First-principles data

tetragonal Rb4PbSnGe2 (rubidium lead tin germanide) (I-4, tetragonal) by r²SCAN+rVV10 => total magnetic moment per atom 0.0 μ_B/atom
trigonal MgSnF6 (magnesium tin fluoride) (P-31c, trigonal), (10-10) slab, against: Si by band alignment (HSE06, as a correction to r²SCAN+rVV10) (remark: about 1.3 eV more on a face of like energy) => HSE06 hole barrier Φh from Si at the lowest-energy surface 6.17 eV